Simulation summary

Q: What does DFT (r2SCAN) give for Ta3WTi2C6 (space group P-3m1) (-0.5% uniaxial strain along [11-20])?
A: The mean transverse strain is 0.116 %.

Q: What does DFT (r2SCAN) give for TaWMoN3 (space group R3) (+1.5% uniaxial strain along [0001])?
A: The mean transverse strain is -0.380 %.

Task: estimate the DFT (r2SCAN) result for Co1 Ga5 Lu1 (space group P4/mmm, no. 123) (ε_[110] = -1.6%, uniaxial).
Answer: mean transverse strain 0.427 %

Q: What does DFT-PBEsol give for Fe1 Hf1 Ni6 (space group P4/mmm, no. 123) (ε_[001] = +1%, uniaxial)?
A: The mean transverse strain is -0.365 %.

Task: estimate the DFT (r2SCAN) result for Sc3As2Se (space group P63/mmc) (+1.5% uniaxial strain along [0001]).
Answer: mean transverse strain -0.383 %

Q: What does DFT (r2SCAN) give for Ge1 Rh1 Sc1 (space group P-62m, no. 189) (ε_[11-20] = -0.8%, uniaxial)?
A: The mean transverse strain is 0.244 %.

Q: What does DFT-PBEsol give for Fe5 Ni1 Pt4 (space group P4/mmm, no. 123) (ε_[001] = +0.75%, uniaxial)?
A: The mean transverse strain is -0.224 %.

Task: estimate the DFT-PBEsol result for Ca1 Fe2 Si2 (space group I4/mmm, no. 139) (ε_[001] = -1%, uniaxial).
Answer: mean transverse strain 0.385 %

Q: What does DFT (r2SCAN) give for Co1 Hf4 Zr1 (space group P4/mmm, no. 123) (ε_[001] = -2.4%, uniaxial)?
A: The mean transverse strain is 0.790 %.

Q: What does DFT (r2SCAN) give for Co2 Ni1 W1 (space group P4/mmm, no. 123) (ε_[001] = +1.2%, uniaxial)?
A: The mean transverse strain is -0.411 %.

Task: estimate the DFT (r2SCAN) result for Al1 Cr8 (space group I4/mmm, no. 139) (ε_[001] = +0.5%, uniaxial).
Answer: mean transverse strain -0.114 %

Task: estimate the DFT (r2SCAN) result for Co1 Ga3 Ge2 Sc3 (space group P-62m, no. 189) (ε_[1-100] = -0.75%, uniaxial).
Answer: mean transverse strain 0.177 %

Q: What does DFT (r2SCAN) give for Cs1 La1 O6 Sn2 (space group P4/mmm, no. 123) (ε_[001] = -1.5%, uniaxial)?
A: The mean transverse strain is 0.384 %.

Q: What does DFT (r2SCAN) give for Ga1 Ir2 Ti1 (space group I4/mmm, no. 139) (ε_[001] = -3%, uniaxial)?
A: The mean transverse strain is 1.017 %.

Q: What does DFT (r2SCAN) give for Co1 F4 Rb2 (space group I4/mmm, no. 139) (ε_[110] = +1%, uniaxial)?
A: The mean transverse strain is -0.252 %.

Task: estimate the hybrid DFT (HSE06) result for Ga2Al2BAs5 (space group R3m) (-2.4% uniaxial strain along [0001]).
Answer: mean transverse strain 0.479 %